SrIn2Bi [Pmmn], (100) surface, 9.7 Å film
functional: PET-OMAD-S (machine-learned potential)
surface energy σ: 0.4 J/m²

In4AlPSb4 [Imm2], (100) surface, 8.9 Å film
functional: WC
remark: doubtful: it includes the strain energy of another functional's geometry
surface energy σ: 0.5 J/m²

YNiIn$_2$ [Cmcm], (001) face, 7.3 Å film
functional: HSE06
remark: doubtful: it includes the strain energy of another functional's geometry
surface energy σ: 1.4 J/m²

CaPtAs [Pmc2$_1$], (110) face, 11.7 Å film
functional: vdW-DF2
remark: doubtful: it includes the strain energy of another functional's geometry
surface energy σ: 1.0 J/m²

NbRhSb [F$\bar{4}$3m], (110) face, 8.7 Å film
functional: PBEsol
surface energy σ: 1.2 J/m²

Sc$_5$NO$_5$ [C2/m], (100) face, 4.7 Å film
functional: HISS
remark: doubtful: it includes the strain energy of another functional's geometry
surface energy σ: 2.7 J/m²

Ru$_2$Co$_3$Ni [P3m1], (11$\bar{2}$0) face, 3.9 Å film
functional: PBEsol
surface energy σ: 3.0 J/m²

LaZnAl [Imm2], (100) surface, 4.6 Å film
functional: PET-MAD-S 1.6 (machine-learned potential)
surface energy σ: 1.2 J/m²

Al4P2AsSb [P3m1], (11-20) surface, 8.0 Å film
functional: MACE-MPA-0 (machine-learned potential)
surface energy σ: 0.5 J/m²

Nb$_2$VMo [F$\bar{4}$3m], (110) face, 4.5 Å film
functional: PBEsol
surface energy σ: 2.5 J/m²

KTiS$_2$ [R3m], (11$\bar{2}$0) face, 7.1 Å film
functional: r²SCAN+D3(BJ)
surface energy σ: 0.5 J/m²

BaO6PdSb [P312, trigonal], (11-20) surface, 5.3 Å film
functional: HSE06
remark: doubtful: it includes the strain energy of another functional's geometry
surface energy σ: 0.9 J/m²

LaScZn$_2$ [P4/mmm], (110) face, 4.9 Å film
functional: r²SCAN+SOC
surface energy σ: 1.1 J/m²

Y$_2$HfGa$_2$ [P4/mbm], (100) face, 14.5 Å film
functional: r²SCAN+SOC
remark: doubtful: it includes the strain energy of another functional's geometry
surface energy σ: 1.7 J/m²

UCuSb$_2$ [P4/nmm], (100) face, 12.9 Å film
functional: MACE-MPA-0 (machine-learned potential)
surface energy σ: 0.9 J/m²

barium vanadium sulfide (BaVS$_3$) [Cmc2$_1$], (110) face, 5.7 Å film
functional: PBEsol
surface energy σ: 0.4 J/m²

Ta$_8$Nb$_5$ [P$\bar{1}$], (100) face, 10.5 Å film
functional: PBEsol
surface energy σ: 2.7 J/m²

CdZn$_4$SeTe$_4$ [R3m], (11$\bar{2}$0) face, 4.3 Å film
functional: PBEsol
surface energy σ: 0.2 J/m²

MgNbRuAl [F$\bar{4}$3m], (110) face, 8.8 Å film
functional: r²SCAN+rVV10
remark: doubtful: it includes the strain energy of another functional's geometry
surface energy σ: 2.2 J/m²

MgHg$_2$ZnTe$_4$ [R3m], (11$\bar{2}$0) face, 11.3 Å film
functional: PBEsol
surface energy σ: 0.2 J/m²

Sc$_4$TiO$_4$Se$_4$ [C2/m], (100) face, 13.1 Å film
functional: HSE06
remark: doubtful: it includes the strain energy of another functional's geometry
surface energy σ: 0.9 J/m²

PdPt2NiGe2 [P3m1], (11-20) surface, 6.0 Å film
functional: HSE06
remark: doubtful: it includes the strain energy of another functional's geometry
surface energy σ: 1.5 J/m²

Ca4LaSe5 [I4/mmm], (110) surface, 8.9 Å film
functional: PET-OMat-S (machine-learned potential)
surface energy σ: 0.4 J/m²

Sc$_3$Mo$_4$ [I4/mmm], (101) face, 9.4 Å film
functional: optB88-vdW
remark: doubtful: it includes the strain energy of another functional's geometry
surface energy σ: 2.3 J/m²